Calculated properties

Formula	Space group	Functional	Result
Ca₆P₃N	R3̄, No. 148	r2SCAN+rVV10	elastic constant (C15) 5.7 GPa
PtNiCoHf	Pmmm, No. 47	DFT-r2SCAN	elastic constant (C11) 303 GPa; elastic constant (C12) 153 GPa; elastic constant (C13) 140 GPa; elastic constant (C22) 319 GPa; elastic constant (C23) 170 GPa; elastic constant (C33) 352 GPa
CdPt₃	Cmmm, No. 65	DFT-r2SCAN	elastic constant (C44) 94.3 GPa; elastic constant (C55) 56.7 GPa; elastic constant (C66) 85.2 GPa
Ag₅Cl₅F₂	C2/m, No. 12	DFT-r2SCAN	elastic constant (C46) 4.5 GPa
Sr2AlSiP	P21/m	r2SCAN+rVV10	elastic constant (C46) -1.1 GPa
BiSrSb	P2₁/m, No. 11	r2SCAN+rVV10	elastic constant (C11) 53.8 GPa; elastic constant (C12) 29.0 GPa; elastic constant (C13) 17.3 GPa; elastic constant (C22) 71.2 GPa; elastic constant (C23) 28.1 GPa; elastic constant (C33) 49.5 GPa
Ba5InSi2	I4/mcm	DFT-r2SCAN	elastic constant (C11) 41.0 GPa; elastic constant (C12) 15.4 GPa; elastic constant (C13) 14.7 GPa; elastic constant (C33) 37.9 GPa; elastic constant (C44) 12.9 GPa; elastic constant (C66) 18.5 GPa
C₃H₉AlCl₂OSi	P2₁/c, No. 14	r2SCAN+rVV10	elastic constant (C11) 12.1 GPa; elastic constant (C12) 4.6 GPa; elastic constant (C13) 4.7 GPa; elastic constant (C22) 15.3 GPa; elastic constant (C23) 6.2 GPa; elastic constant (C33) 10.5 GPa